Within LDA, brookite TiO2 with 2 substitutional Lu_Ti and 1 V_O in 8 formula units (lowest-energy config. found, stress σ = 0) (remark: the same calculation in r2SCAN+rVV10 missed its lab check; the brookite cell is partly reconstructed; these methods wrongly put other TiO2 phases below rutile; the brookite cell's phonons weren't tested) is found to have an energy relative to rutile of -153.0 meV per formula unit.